Computed values

formula & symmetry & system & method & result \\
\hline
monoclinic Hg$_3$S$_3$TeZn & Pm & using the Cd$_3$ZnS$_3$Te cell parameters & DFT-r2SCAN & nearest-neighbor distance averaged over all atoms 2.473 Å; average distance from the Hg site to its 4 nearest neighbors 2.607 Å \\
rhombohedral Cd$_2$KMg$_2$P$_3$ & R$\bar{3}$m & using the KMg$_2$Cd$_2$As$_3$ cell parameters & DFT-r2SCAN & nearest-neighbor distance averaged over all atoms 2.697 Å; mean first-shell distance ⟨R⟩ for the P site 2.737 Å \\
hexagonal CuGeZn$_2$ & P6$_3$/mmc & using the IrZn$_2$Ge cell parameters & DFT-r2SCAN & nearest-neighbor distance averaged over all atoms 2.520 Å; average distance from the Cu site to its 11 nearest neighbors 2.673 Å \\
CuSc3N2S2 & P-4m2 & on the lattice of CuIn3N2S2 & DFT-r2SCAN & nearest-neighbor distance averaged over all atoms 2.231 Å; average distance from the Sc site to its 4 nearest neighbors 2.267 Å \\
B1 zinc selenide & - & (001)-plane biaxial strain: +3%, cell clamped out of plane & DFT-r2SCAN & nearest-neighbor distance averaged over all atoms 2.658 Å; smallest first-neighbour distance of selenium 2.658 Å; distance from selenium to the furthest atom in its first coordination sphere 2.738 Å \\
La2PSb & P4/mmm & on the lattice of La2AsSb & DFT-r2SCAN & nearest-neighbor distance averaged over all atoms 3.196 Å; average distance from the P site to its 6 nearest neighbors 3.196 Å \\
orthorhombic AgAsNa$_2$ & Cmcm & using the Na$_2$AgSb cell parameters & DFT-r2SCAN & nearest-neighbor distance averaged over all atoms 2.856 Å; average distance from the As site to its 2 nearest neighbors 2.578 Å \\
rhombohedral Si$_5$Sn$_3$ & R3m & using the Ge$_3$Si$_5$ cell parameters & DFT-r2SCAN & nearest-neighbor distance averaged over all atoms 2.334 Å; average distance from the Sn site to its 4 nearest neighbors 2.513 Å \\
InB4NP4 & R3m & on the lattice of InB4NAs4 & DFT-r2SCAN & nearest-neighbor distance averaged over all atoms 1.959 Å; mean first-shell distance ⟨R⟩ for the P site 2.077 Å \\
CsNa2P & R-3m & on the lattice of CsNa2As & DFT-HSE06 & nearest-neighbor distance averaged over all atoms 3.122 Å; average distance from the P site to its 6 nearest neighbors 2.962 Å \\
3R-copper indium oxide & - & under +2.4% shear between [0001] and [1$\bar{1}$00] & DFT-HSE06 & nearest-neighbor distance averaged over all atoms 1.924 Å; smallest first-neighbour distance of copper 1.839 Å; distance from copper to the furthest atom in its first coordination sphere 1.839 Å \\
tetragonal AgBaGaMg$_2$ & I4mm & using the BaMg$_2$InGa cell parameters & DFT-r2SCAN & nearest-neighbor distance averaged over all atoms 2.985 Å; average distance from the Ag site to its 5 nearest neighbors 2.922 Å \\